Simulation summary

KLaTiO4 [P4/nmm], (100) surface, 5.7 Å film by MACE-MPA-0+D3(BJ) (machine-learned potential) → surface formation energy 1.2 J m-2
FeCo4 intermetallic [C2/m], (100) facet, film 7.1 angstroms in thickness by SevenNet-0 (machine-learned potential) → surface formation energy 2.2 J m-2
RbF (rubidium fluoride) [Fm-3m], (001) facet, film 8.2 angstroms in thickness by LAK (remark: doubtful: it includes the strain energy of another functional's geometry) → surface formation energy 0.2 J m-2
CaFe2PAs [I4mm], (100) surface, 5.9 Å film by PET-OMat-S (machine-learned potential) → surface formation energy 1.4 J m-2
MnP-type PtSi (001), film 5.9 angstroms in thickness by GGA-PBEsol → surface formation energy 1.7 J m-2
orthorhombic FeTe2 (010), film 18.8 angstroms in thickness by r²SCAN (remark: doubtful: it includes the strain energy of another functional's geometry) → surface formation energy 1.0 J m-2
Si3CGe2 (100) [I-4m2], film 3.6 angstroms in thickness by GGA-PBEsol → surface formation energy 0.9 J m-2
Na3SbS4 (001) [I-43m], film 10.7 angstroms in thickness by GGA-PBEsol → surface formation energy 0.3 J m-2
L10 NiCu (110) [P4/mmm], film 10.5 angstroms in thickness by GGA-PBE (remark: doubtful: it includes the strain energy of another functional's geometry) → surface formation energy 1.9 J m-2
Hf2ZrTi2N5 [Imm2], (010) surface, 6.6 Å film by LDA (remark: doubtful: it includes the strain energy of another functional's geometry) → surface formation energy 1.8 J m-2
rock-salt NaBr [Fm-3m], (110) surface, 6.3 Å film by PET-MAD-S 1.6+D3(BJ) (machine-learned potential) → surface formation energy 0.4 J m-2 [lab value: NaBr (Fm-3m): surface energy 0.178 J/m² ((001) face, extrapolated to 0 K, cleavage or contact angle)]
HfSnO4 (hafnium tin oxide) [P2_1/m], (010) facet, film 7.0 angstroms in thickness by GGA-PBEsol (remark: doubtful: it includes the strain energy of another functional's geometry) → surface formation energy 1.2 J m-2
Mg3Zn2O5 (magnesium zinc oxide) [C2/m], (100) facet, film 4.3 angstroms in thickness by GGA-PBEsol → surface formation energy 2.6 J m-2
CdTe (cadmium telluride), (110) facet, film 13.8 angstroms in thickness by PW91 (remark: doubtful: it includes the strain energy of another functional's geometry) → surface formation energy 0.2 J m-2
TiVC2 [P4/mmm], (110) surface, 4.2 Å film by PET-OMAD-S (machine-learned potential) → surface formation energy 1.8 J m-2
Fe3CoNi2 intermetallic [C2/m], (010) facet, film 7.2 angstroms in thickness by MEAM (force field) → surface formation energy 2.1 J m-2
PtNiSi2 (platinum nickel silicide) [Pmc2_1], (010) facet, film 11.5 angstroms in thickness by LDA → surface formation energy 2.5 J m-2
Fe2CoAl intermetallic [P4/mmm], (110) facet, film 3.9 angstroms in thickness by EAM (force field) → surface formation energy 1.6 J m-2
orthorhombic tridymite (SiO2) [C222_1], (110) facet, film 4.4 angstroms in thickness by PET-OMAD-S (machine-learned potential) → surface formation energy 0.6 J m-2 [lab value: SiO2 (amorphous): mean surface energy 0.259 J/m² (296 K, heat of solution)]
SnPb2S3 (tin lead sulfide) [Immm], (010) facet, film 8.8 angstroms in thickness by r²SCAN (remark: doubtful: it includes the strain energy of another functional's geometry) → surface formation energy 0.3 J m-2
LaSb2 (lanthanum antimonide) [Cmce], (110) facet, film 4.4 angstroms in thickness by PET-OMat-S (machine-learned potential) → surface formation energy 0.4 J m-2
beta-MoB2 (11-20), film 4.5 angstroms in thickness by r²SCAN (remark: doubtful: it includes the strain energy of another functional's geometry) → surface formation energy 3.1 J m-2
Ni3Al4 intermetallic [C2/m], (001) facet, film 9.1 angstroms in thickness by GGA-PBEsol (remark: doubtful: it includes the strain energy of another functional's geometry) → surface formation energy 1.6 J m-2
α-GeTe [R3m], (11-20) surface, 8.5 Å film by RPBE → surface formation energy 0.2 J m-2
AlTaO4 (aluminum tantalum oxide) [C2/c], (010) facet, film 5.0 angstroms in thickness by RPBE (remark: doubtful: it includes the strain energy of another functional's geometry) → surface formation energy 1.1 J m-2
In2Si2O7 (110) [C2/m], film 15.7 angstroms in thickness by SevenNet-l3i5 (machine-learned potential) → surface formation energy 0.8 J m-2
Lu2S3 (lutetium sulfide) [R-3c], (0001) facet, film 9.0 angstroms in thickness by r²SCAN → surface formation energy 0.3 J m-2
SnGe2Se2Te (11-20) [P3m1], film 8.3 angstroms in thickness by GGA-PBE → surface formation energy 0.2 J m-2
MgCdTe2 (magnesium cadmium telluride) [R3m], (11-20) facet, film 11.6 angstroms in thickness by GGA-PBE → surface formation energy 0.3 J m-2
hcp Ti (0001), film 11.5 angstroms in thickness by GGA-PBEsol → surface formation energy 2.2 J m-2 [lab value: Ti (P63/mmc): mean surface energy 1.7 J/m²]
Co3Pd intermetallic [Pmmm], (110) facet, film 8.3 angstroms in thickness by GGA-PBE (remark: doubtful: it includes the strain energy of another functional's geometry) → surface formation energy 1.7 J m-2
YAlGe (yttrium aluminum germanide) [Cmcm], (100) facet, film 8.1 angstroms in thickness by GGA-PBE → surface formation energy 1.1 J m-2